## cubic ZrAgZn2 (No. 216)
r2SCAN results
electron-phonon interaction constant lambda: 0.503
electronic MFP λ_e (T = 300 K): 5.336 nm

## delafossite PtCoO2, +2.25% shear strain between [0001] and [11-20]
r2SCAN results
electron-phonon interaction constant lambda: 0.065
electronic MFP λ_e (T = 300 K): 66.23 nm

## orthorhombic ordered Nb0.5Ta1.5Si (No. 42), on the lattice of HfTa3Si2
r2SCAN results
electron-phonon interaction constant lambda: 0.437
electronic MFP λ_e (T = 300 K): 4.253 nm

## fcc Ag, -0.75% biaxial strain in the (110) plane
PBEsol results
electron-phonon interaction constant lambda: 0.120
electronic MFP λ_e (T = 300 K): 54.13 nm
lab value: unstrained Ag (Fm-3m): electron–phonon coupling constant = 0.1 (point-contact (transport-like) lambda, free-electron model, point-contact spectroscopy)

## cubic ScNi4In (No. 216)
r2SCAN results
electron-phonon interaction constant lambda: 0.246
electronic MFP λ_e (T = 300 K): 5.284 nm

## orthorhombic Au3Cu (No. 25)
r2SCAN results
electron-phonon interaction constant lambda: 0.308
electronic MFP λ_e (T = 300 K): 18.41 nm

## cubic TiNb2 (No. 227), on the lattice of TiW2
r2SCAN results
remark: doubtful
electron-phonon interaction constant lambda: 1.429
electronic MFP λ_e (T = 300 K): 1.056 nm

## monoclinic ordered Sn0.5Ge0.5 (No. 12)
PBEsol results
electron-phonon interaction constant lambda: 0.927
electronic MFP λ_e (T = 300 K): 6.686 nm

## cubic Ti3Ga (No. 223)
r2SCAN results
electron-phonon interaction constant lambda: 0.687
electronic MFP λ_e (T = 300 K): 1.894 nm

## cubic SrLaAgCu (No. 216), on the lattice of CaLaAgCu
PBEsol results
electron-phonon interaction constant lambda: 0.409
electronic MFP λ_e (T = 300 K): 5.456 nm

## orthorhombic CuSbTe (No. 31), on the lattice of NiSbTe
PBEsol results
electron-phonon interaction constant lambda: 0.611
electronic MFP λ_e (T = 300 K): 6.037 nm

## WC-type NbN (No. 187), +4.5% shear strain between [11-20] and [1-100]
PBEsol results
remark: doubtful
electron-phonon interaction constant lambda: 0.090
electronic MFP λ_e (T = 300 K): 26.54 nm
lab value: unstrained NbN (phase not stated): electron–phonon coupling constant = 0.95 (femtosecond pump-probe reflectivity)